Computed values

## wurtzite ZnO with Na on 4.17% of the cation sites and B on 4.17% of the cation sites, stress-free, one quasi-random Zn44Na2B2O48 cell, single domain
GGA-PBEsol results
remark: not checked against measurements
elastic stiffness C11: 196 GPa
elastic stiffness C12: 117 GPa
elastic stiffness C13: 105 GPa
elastic stiffness C33: 214 GPa
elastic stiffness C44: 37 GPa

## wurtzite GaN containing 16.7 at.% lanthanum relative to total cations, (0001) thin film under +1% biaxial strain, one quasirandom Ga40La8N48 supercell, monodomain state
GGA-PBEsol results
remark: not checked against measurements
elastic stiffness C11: 238 GPa
elastic stiffness C12: 109 GPa
elastic stiffness C13: 95 GPa
elastic stiffness C33: 260 GPa
elastic stiffness C44: 65 GPa